With ωB97M-V without VV10//ωB97X-D3(BJ), we obtain for gaseous TeF4 (name: tellurium tetrafluoride) (remark: not checked against measurements) an average static electronic dipole polarizability of 5.74 Å³.
Calculations on gaseous As2H4 (name: diarsane) with ωB97M-V without VV10//ωB97X-D3(BJ) (remark: not checked against measurements) yield an average static electronic dipole polarizability of 10.5 Å³.
With ωB97M-V without VV10//ωB97X-D3(BJ), we obtain for gaseous ZnMe(CF3) (name: methyl(trifluoromethyl)zinc) (remark: not checked against measurements) an average static electronic dipole polarizability of 7.88 Å³.
With ωB97M-V without VV10//ωB97X-D3(BJ), we obtain for gaseous Ni(CO)2(PH3) (name: dicarbonyl(phosphine)nickel) (remark: not checked against measurements) an average static electronic dipole polarizability of 13.2 Å³.
Calculations on gaseous Hf(NMe2)(OEt) (name: (dimethylamido)(ethoxo)hafnium) with ωB97M-V without VV10//ωB97X-D3(BJ) (remark: not checked against measurements) yield an average static electronic dipole polarizability of 21.2 Å³.
Calculations on gaseous Si(GeH3)(OMe)3 (name: (germyl)trimethoxysilane) with ωB97M-V without VV10//ωB97X-D3(BJ) (remark: not checked against measurements) yield an average static electronic dipole polarizability of 16.0 Å³.
Calculations on gaseous SbO2 (name: antimony dioxide) with ωB97M-V without VV10//ωB97X-D3(BJ) (remark: not checked against measurements) yield an average static electronic dipole polarizability of 6.58 Å³.
Calculations on gaseous SiH3(SiMe3) (name: (trimethylsilyl)silane) with ωB97M-V without VV10//ωB97X-D3(BJ) (remark: not checked against measurements) yield an average static electronic dipole polarizability of 14.5 Å³.
With ωB97M-V without VV10//ωB97X-D3(BJ), we obtain for gaseous MoBr5 (name: molybdenum pentabromide) (remark: not checked against measurements) an average static electronic dipole polarizability of 24.0 Å³.
With ωB97M-V without VV10//ωB97X-D3(BJ), we obtain for gaseous SiMe3(OMe) (name: methoxytrimethylsilane) (remark: not checked against measurements) an average static electronic dipole polarizability of 11.9 Å³.
With ωB97M-V without VV10//ωB97X-D3(BJ), we obtain for gaseous WCl2Br (name: bromodichlorotungsten) (remark: not checked against measurements) an average static electronic dipole polarizability of 13.5 Å³.
With ωB97M-V without VV10//ωB97X-D3(BJ), we obtain for gaseous TaI5 (name: tantalum pentaiodide) (remark: not checked against measurements) an average static electronic dipole polarizability of 34.1 Å³.
With ωB97M-V without VV10//ωB97X-D3(BJ), we obtain for gaseous SiBr(NMe2)2 (name: bromobis(dimethylamido)silicon) (remark: not checked against measurements) an average static electronic dipole polarizability of 18.3 Å³.
Calculations on gaseous Pd(allyl)F (name: (allyl)fluoropalladium) with ωB97M-V without VV10//ωB97X-D3(BJ) (remark: not checked against measurements) yield an average static electronic dipole polarizability of 9.68 Å³.
Calculations on gaseous Ga(SiH3) (name: (silyl)gallium) with ωB97M-V without VV10//ωB97X-D3(BJ) (remark: not checked against measurements) yield an average static electronic dipole polarizability of 11.4 Å³.
Calculations on gaseous Si(NMe2)(OMe)2 (name: (dimethylamido)dimethoxosilicon) with ωB97M-V without VV10//ωB97X-D3(BJ) (remark: not checked against measurements) yield an average static electronic dipole polarizability of 14.8 Å³.